With HSE06 ΔSCF on r2SCAN geometries, we obtain for a Ga atom (neighbours O at 1.90, 1.92, 2.04 and 2.05 Å; H at 1.55 Å; nearest metal In at 2.93 Å; 1.55 Å from the defect) at interstitial H (charge -1; as H on metal; nearest metals Ga at 1.5 Å, Zn at 2.7 Å, Ga at 2.8 Å, Ga at 3.0 Å and In at 3.0 Å) in low-density amorphous InGaZnO4 (5.24 g/cm³) (remark: not checked against measurements; a learned potential made the glass; usually not the lowest form at this charge; without the cell's charged background, about 0.2 eV higher per unit of positive charge) a Ga 2p core-level shift (CLS) from the mean Ga binding energy in the pristine film of 0.07 eV.